Calculated properties

BaO6SbScSr (space group Cm) by DFT (r2SCAN) (remark: doubtful: the cell and its end members may not have kept one structure) → mixing energy relative to Sr2ScSbO6 and Ba2ScSbO6 in the C2/m structure 11.41 meV/atom